First-principles data

Formula & Space group & Case & Method & Remark & Result \\
\hline
Z-phase CrNbN & - & - & rev-vdW-DF2 & - & density of states within about 0.4 eV of the Fermi energy 0.396 states/eV per atom \\
fluorite-type PuH2 & - & - & HISS & not the ground state & density of states within about 0.4 eV of the Fermi energy 0.579 states/eV per atom; near-E_F spin polarization 89.12 %; maximum local spin moment 4.615 μ_B \\
Ta2CuAl5 intermetallic & P4/mmm, #123 & neutral Cu vacancy (VCu), calculated in a cell of 32 atoms & DFT-PBEsol & - & density of states within about 0.4 eV of the Fermi energy 0.569 states/eV per atom \\
tantalum tungsten molybdenum sulfide (Ta2WMoS8) & P3m1, #156 & Se replacing S (SeS) (site 6 of 8), site fraction 1/32 & optB86b-vdW & - & density of states within about 0.4 eV of the Fermi energy 0.331 states/eV per atom \\